Computed values

rutile GeO2 (P42/mnm) with Ta on 6.25% of the Ge sites (2.2×10²¹ cm⁻³), periodic array of neutral dopants, at the undoped r2SCAN lattice, no spin-orbit coupling; LAK on r2SCAN geometries (remark: not checked against measurements); centroid of the majority-spin Ta d resonance in the conduction band, measured from the valence band maximum: 5.18 eV; bottom of the majority-spin tantalum d band within the conduction band above the valence-band edge: 4.76 eV; upper band edge of the majority-channel Ta d states in the conduction band relative to the VBM: 5.45 eV; filling of the majority-spin tantalum d level in the conduction band: 0.0 %; Ta-projected weight of the spin-majority Ta d states in the conduction band: 66 %